r²SCAN+rVV10 run on SrO(100) on top of CuGaS2(110) finished: work of separation = 0.800 J/m², shortest distance across = 1.90 Å, interface dipole = -3.14 eV
DFT-r2SCAN run on hexagonal Hf6CoGeSb (space group P-6, No. 174) finished: mass that the first step takes up as Mg = 0.9 %
r²SCAN+rVV10 run on ZrTe2(0001) on top of bcc W(110) finished: work of separation = 1.48 J/m², shortest distance across = 2.72 Å, contact potential = 0.0474 eV
r²SCAN+rVV10 run on Fm-3m Au(110) on R-3c Al2O3(01-12), fit 2 (remark: this method failed a lab check: work of separation) finished: work of separation = 0.897 J/m²
r²SCAN+rVV10 run on Fm-3m SrS(100) on F-43m TmNiSb(100), fit 2 finished: work of separation = 1.52 J/m², shortest distance across = 2.54 Å, interface dipole = -1.79 eV
r²SCAN+rVV10 with HSE06 band edges run on Ag(100)/SrO(100) stack (remark: this method failed a lab check: a barrier's change between two metals on one substrate) finished: electron barrier = 2.41 eV, hole barrier = 2.37 eV
r²SCAN+rVV10 run on VH2(111) on top of AlN(0001)A, fit 3 (remark: this method failed a lab check: work of separation) finished: work of separation = 2.41 J/m²
r²SCAN+rVV10 run on RhTe(10-10) on top of BeS(110) (remark: this method failed a lab check: work of separation) finished: work of separation = 0.215 J/m²
r²SCAN+rVV10 run on Zr(0001) on top of AlN(0001)B, fit 4 finished: shortest distance across = 2.45 Å, interface dipole = 0.613 eV
r²SCAN+rVV10 run on K(110) on top of Ca2SnO4(111) (remark: this method failed a lab check: work of separation) finished: work of separation = 0.626 J/m²
r²SCAN+rVV10 run on BaO(100) on top of AgAuF4(100) finished: work of separation = 0.910 J/m², shortest distance across = 2.70 Å, interface dipole = -2.75 eV
DFT-r2SCAN run on tetragonal Re20Zn3Al7 (space group P4/mmm, No. 123) finished: computed band gap = 0.00 eV
DFT-r2SCAN run on orthorhombic Zr3P (space group Cmcm, No. 63) finished: volume = 20.0 Å³ per atom
r²SCAN+rVV10 with HSE06 band edges run on Pnma PtSi(100) on Pnma CuSbS2(001) (remark: this method failed a lab check: a barrier's change between two metals on one substrate) finished: electron barrier = 0.631 eV, hole barrier = 1.01 eV
r²SCAN+rVV10 with HSE06 band edges run on RuAl(100)/AlGaN2(010) [wurtzite (10-10)] stack (remark: this method failed a lab check: a barrier's change between two metals on one substrate) finished: electron barrier = 2.24 eV, hole barrier = 2.15 eV
DFT-r2SCAN run on trigonal RbBeNbO4 (space group P31c, No. 159) finished: magnetic moment = 0.00 μB per atom
r²SCAN+rVV10 with HSE06 band edges run on SrTiO3(100) on RuS2(100) finished: valence offset (film less substrate) = -0.426 eV, conduction offset (film less substrate) = 1.16 eV
r²SCAN with HSE06 band edges run on Mo on CdSe(0001) (remark: this method failed a lab check: a barrier's change between two contacts on one III–V crystal; this method failed a lab check: a barrier's change between two nitrides or other such compounds on Si or Ge) finished: electron barrier = -0.556 eV, hole barrier = 1.97 eV
DFT-r2SCAN run on tetragonal BeZn2P2 (space group I41/amd, No. 141) finished: strain at the best match to Si(001) that keeps its symmetry = 0.3 %, smallest cell that fits Si(001) within 2% = 59 Å², strain at the best simple match to Si(001) that keeps its symmetry = 0.3 %, strain at the best simple match to Si(001) = 0.3 %
r²SCAN with HSE06 band edges run on HfRe/amorphous HfO2 (remark: a learned potential made the glass; doubtful) finished: hole barrier = 4.31 eV
r²SCAN+rVV10 with HSE06 band edges run on In(001)/CaWO4(001) stack (remark: this method failed a lab check: a barrier's change between two metals on one substrate) finished: electron barrier = 0.797 eV, hole barrier = 4.78 eV
r²SCAN+rVV10 run on P63/mmc Ti2AlC(0001) on P63mc ZnO(10-10) (remark: this method failed a lab check: work of separation) finished: work of separation = 3.59 J/m²
DFT-r2SCAN run on hexagonal PrGaSi (space group P-6m2, No. 187) finished: density = 6.13 g/cm³, energy above competing phases = 14 meV/atom, states at Fermi level = 0.18 per eV per atom
r²SCAN+rVV10 run on W5Si3(110) on top of cubic CuI(110) (remark: this method failed a lab check: work of separation) finished: work of separation = 1.45 J/m²